DFT results

1. amorphous WO₃ with 4.1 OH/nm² (model of the native oxide on W), reaction O-H* + MoO2Br2 → O-MoO2Br* + HBr, lateral cell area: 1.46 nm²: r2SCAN+rVV10 (remark: one patch of a glass that a learned potential made) length of the new Mo-O bond in the product 1.91 Å
2. hydroxylated m-ZrO₂(1̄11) with 4.5 bridging OH/nm², reaction Mo(NMe2)4 → Mo(NMe2)3* + NMe2* (with further changes of bonds; Mo(NMe2)4 = tetrakis(dimethylamido)molybdenum), lateral cell area: 1.33 nm²: r2SCAN+rVV10 (remark: other bonds change too) length of the new Mo-O bond in the product 1.84 Å, length of the new N-Zr bond in the product 2.50 Å
3. non-crystalline TiO₂ with 4.1 surface OH groups per square nanometer, reaction O-H* + MoCl5 → O-MoCl4* + HCl, lateral cell area: 1.46 nm²: r2SCAN+rVV10 (remark: one patch of a glass that a learned potential made) length of the new Mo-O bond in the product 1.79 Å
4. OH/4H-SiC(0001) (one OH on every first-layer Si), reaction O-H* + MoCl5 → O-MoCl4* + HCl, lateral cell area: 0.98 nm²: r2SCAN+rVV10 (remark: on the hexagonally stacked one of this polytype's two terraces) length of the new Mo-O bond in the product 1.81 Å
5. bare amorphous HfO₂ surface, reaction MoO2Cl2 → MoO2Cl* + Cl*, lateral cell area: 1.19 nm²: r2SCAN+rVV10 (remark: one patch of a glass that a learned potential made; the path is probably at a poor site) length of the new Mo-O bond in the product 1.80 Å, length of the new Cl-Hf bond in the product 2.43 Å
6. non-crystalline Ta₂O₅ with 4.7 surface OH groups per square nanometer, reaction O-H* + MoF6 → O-MoF5* + HF, lateral cell area: 1.27 nm²: r2SCAN+rVV10 (remark: one patch of a glass that a learned potential made; other bonds change too; the slab has a lower form) length of the new Mo-O bond in the product 1.76 Å
7. amorphous Al2O3 with 7.2 OH per nm², reaction MoOCl4 → MoOCl3* + Cl*, 1.11 nm² cell: r2SCAN+rVV10 (remark: one patch of a glass that a learned potential made; the slab has a lower form) length of the new Mo-O bond in the product 2.12 Å, length of the new Cl-Al bond in the product 2.19 Å
8. amorphous SiO2 with 4.1 Si-CH3 per nm², reaction MoOCl4 → MoOCl4* (with its Mo=O added across a bond of the surface's Si, which opens), 1.45 nm² cell: r2SCAN+rVV10 (remark: may include the release of crowding strain; one patch of a glass that a learned potential made; the slab may have a lower form) length of the new Mo-O bond in the product 1.88 Å, length of the new O-Si bond in the product 1.66 Å
9. OH/H-terminated GaAs(110), with one OH per surface Ga and one H per surface As, reaction O-H* + MoO2Cl2 → O-MoO2Cl* + HCl (first ligand exchange), 1.35 nm² slab cell: r2SCAN+rVV10 length of the new Mo-O bond in the product 1.84 Å
10. TiN(111), with a full layer of O in the places of the next N, and H on one O in three, reaction Mo(CO)6 → Mo(CO)5* + CO, 0.93 nm² cell: r2SCAN+rVV10 length of the new Mo-O bond in the product 2.39 Å
11. OH/H-terminated AlN(101̄0), with one OH per surface Al and one H per surface N, reaction O-H* + MoO2Cl2 → O-MoO2Cl* + HCl (first ligand exchange), 0.93 nm² slab cell: r2SCAN+rVV10 length of the new Mo-O bond in the product 1.84 Å
12. β-phase Si₃N₄(0001) covered by 6.0 OH and 6.0 NH per nm², reaction O-H* + MoO2(acac)2 → O-MoO2(acac)* + Hacac (MoO2(acac)2 = bis(acetylacetonato)dioxomolybdenum), lateral cell area: 1.50 nm²: r2SCAN+rVV10 (remark: the slab has a lower form) length of the new Mo-O bond in the product 1.90 Å
13. amorphous MoO₃ with 4.1 OH/nm² (model of the native oxide on Mo), reaction MoO2(acac)2 → MoO2(acac)* + acac* (with further changes of bonds; MoO2(acac)2 = bis(acetylacetonato)dioxomolybdenum), lateral cell area: 1.46 nm²: r2SCAN+rVV10 (remark: crowded by its periodic images; one patch of a glass that a learned potential made; other bonds change too) length of the new Mo-O bond in the product (shorter of two) 1.93 Å, length of the new Mo-O bond in the product (longer of two) 1.93 Å